Computed values

2H-WSe2 (#194), Ba on the W site | G₀W₀@r2SCAN + r2SCAN+rVV10 relaxation energies (remark: not converged with the cell's size; a charge may not be stable; a doubtful quasiparticle; not checked against measurements) | transition level above valence band (+1/0) 0.06 eV
amorphous indium gallium zinc oxide with an atomic ratio of In:Ga:Zn = 2:3:1, H atom (neighbours Ga at 1.60 Å (which has 3 O), In at 1.92 Å (5 O); nearest O at 2.43 and 2.50 Å) at an O vacancy holding one H (charge +1; as H on metal; the missing O was bonded to 2 In, 1 Ga and 1 Zn; nearest metals Ga at 1.8 Å, In at 2.1 Å, Zn at 2.5 Å, In at 2.5 Å and In at 3.6 Å) | r2SCAN (remark: such values missed their lab check, which had only other elements; a learned potential made the glass) | quadrupole coupling C_Q of ²H 0.100 MHz | field-gradient asymmetry η 0.09
initially bare bixbyite In2O3(111), after adsorbing 10.1 HF per nm², removal of one surface atom as InF3(g), 1.78 nm² cell | RPBE//r2SCAN+rVV10 (remark: not checked against measurements; a rebuilt layer, which a real surface needn't reach; an upper bound) | removal energy (at the easiest site found, with any ligands taken from the surface) 1.19 eV
the reaction acac* + HCOOH* → Hacac* + HCOO* on Ir(111), Hacac: acetylacetone (enol), acac: acetylacetonate | rev-vdW-DF2 (remark: this method missed its lab check) | activation barrier from the separately adsorbed reactants 0.07 eV